* LaCrGe3 (space group P63/mmc), (10-11) surface, ending in half a plane of Cr over La: r²SCAN specific surface energy 1.04 J/m2
* orthorhombic LiSrBS$_{3}$ (space group Pnma), (100)-oriented surface, terminated by a half layer of Li over S: r²SCAN specific surface energy 0.47 J/m2
* alpha-niobium oxide phosphate, (001)-oriented surface, terminated by O (out of NbO) over Nb (out of NbO) and 4 O: r²SCAN specific surface energy 0.41 J/m2
* orthorhombic Pr$_{5}$Ni$_{6}$In$_{11}$ (space group Cmmm), (010)-oriented surface, terminated by In over 2 Pr: r²SCAN specific surface energy 1.16 J/m2
* MoTe2O7 (space group P21/c), (010) surface, ending in O over O, Te, O and MoO: r²SCAN specific surface energy 0.42 J/m2
* orthorhombic Ca$_{2}$PN$_{3}$ (space group Cmce), (001)-oriented surface, terminated by N over Ca: r²SCAN specific surface energy 1.27 J/m2
* triclinic C$_{18}$H$_{20}$N$_{4}$NiO$_{6}$ (space group P-1), (1-10)-oriented surface, terminated by H (out of H$_{2}$O) over H, a half layer of C, C, H (out of CH), C, H, C (out of CH), H, a half layer of C, CO, H, HO (out of H$_{2}$O) and N: r2SCAN+rVV10 specific surface energy 0.19 J/m2
* orthorhombic HoCuS$_{2}$ (space group Pnma), (100)-oriented surface, terminated by CuS over Ho: r²SCAN specific surface energy 0.66 J/m2
* orthorhombic Sc$_{3}$P (space group Pnma), (001)-oriented surface, terminated by P over 3 Sc: r²SCAN specific surface energy 1.47 J/m2
* tetragonal FeSb$_{2}$O$_{6}$ (space group P4$_{2}$/mnm), (110)-oriented surface, terminated by 3 O over Fe$_{2}$Sb$_{4}$O$_{6}$: r²SCAN specific surface energy 0.79 J/m2
* Sm(SeO3)Cl (space group Pnma), (001) surface, ending in OCl over Se: r²SCAN specific surface energy 0.71 J/m2
* orthorhombic Y$_{2}$Pt (space group Pnma), (010)-oriented surface, terminated by Y$_{2}$Pt over Y$_{2}$Pt: r²SCAN specific surface energy 1.11 J/m2
* Po (space group Pm-3m), (110) surface, ending in Po over Po: r2SCAN+rVV10 specific surface energy 0.42 J/m2
* tetragonal ordered Hf$_{0.5}$Zr$_{0.5}$O$_{2}$ (space group P4/nbm), (111)-oriented surface, terminated by O over 2 O: r²SCAN specific surface energy 1.22 J/m2
* alpha-thorium diphosphate, (210)-oriented surface, terminated by a half layer of ThO over O: r²SCAN specific surface energy 0.99 J/m2
* half-Heusler TaRhSn, (100)-oriented surface, terminated by a half layer of Rh over TaSn: r²SCAN specific surface energy 2.31 J/m2
* monoclinic NaCu(SO$_{4}$)F (space group C2/c), (110)-oriented surface, terminated by O over Na: r²SCAN specific surface energy 0.38 J/m2
* PuOF (space group P4/nmm), (100) surface, ending in PuOF over PuOF: r²SCAN specific surface energy 0.93 J/m2
* orthorhombic LiSrBi (space group Pnma), (101)-oriented surface, terminated by Bi over 2 Sr: r2SCAN+rVV10 specific surface energy 0.73 J/m2
* ErMn2Si2 (space group I4/mmm), (001) surface, ending in half a plane of Er over Si: r²SCAN specific surface energy 2.04 J/m2
* FeSi-type OsSi (space group P213), (110) surface, ending in Si over OsSi: r²SCAN specific surface energy 2.42 J/m2
* half-Heusler ErAuSn (space group F-43m), (100) surface, ending in half a plane of Au over ErSn: r²SCAN specific surface energy 1.27 J/m2
* orthorhombic praseodymium orthogallate (PrGaO$_{3}$) (space group Pnma), (001)-oriented surface, terminated by 2 O over O: r²SCAN specific surface energy 1.50 J/m2
* orthorhombic GdAl (space group Cmcm), (110)-oriented surface, terminated by a half layer of Gd over a half layer of Gd and Al: r²SCAN specific surface energy 1.33 J/m2
* triclinic DyCuW$_{2}$O$_{8}$ (space group P-1), (001)-oriented surface, terminated by a half layer of Cu over O: r²SCAN specific surface energy 0.57 J/m2
* CaVO3 (space group P-1), (010) surface, ending in O over Ca: r2SCAN+U specific surface energy 0.98 J/m2
* monoclinic Na$_{4}$MgGe$_{2}$Se$_{6}$ (space group C2), (001)-oriented surface, terminated by a half layer of Na over Se: r²SCAN specific surface energy 0.39 J/m2
* cubic TaNiGa (space group F-43m), (110)-oriented surface, terminated by TaNiGa over TaNiGa: r²SCAN specific surface energy 2.79 J/m2
* ZrS (space group P4/nmm), (111) surface, ending in S over Zr: r²SCAN specific surface energy 0.87 J/m2
* orthorhombic YNiGa$_{2}$ (space group Cmcm), (021)-oriented surface, terminated by Y over Ga: r²SCAN specific surface energy 1.45 J/m2
* monoclinic CaBiO$_{2}$F (space group P2$_{1}$/m), (100)-oriented surface, terminated by F over CaBi: r²SCAN specific surface energy 0.39 J/m2
* monoclinic Sr$_{2}$SiTe$_{2}$S$_{2}$ (space group P2$_{1}$/m), (10-1)-oriented surface, terminated by Sr over Te: r2SCAN+rVV10 specific surface energy 0.34 J/m2